Computed values

DFT-PBE predicts that Pd1 Pt1 Zn2 (Cmcm, No. 63) (remark: doubtful: it includes the strain energy of another functional's geometry) has a formation energy from the elements of -0.54 eV per atom.
optB88-vdW predicts that a neutral S vacancy defect (site 2 of 3) in Nb2 S3 Se1 (P-6m2, No. 187) (36-atom host supercell, chemical potentials taken from the elemental phases) (remark: doubtful: it includes the strain energy of another functional's geometry) has an E_form of 2.69 eV.
PBE+D3(BJ) predicts that wurtzite InAs(10-10) (7.4 Å thick layer) (remark: doubtful: it includes the strain energy of another functional's geometry) has a surface energy per unit area of 0.57 J m⁻². As measured, InAs (F-43m) has a surface energy of 0.43 J/m² (single crystal, (110) face, indentation).
PBE+D3(BJ) gives a 2D sheet of Hf1 S4 Zr1 (C2/m, No. 12) (4 layers thick) a theoretical lowest direct band-gap energy E_dir of 0.976 eV.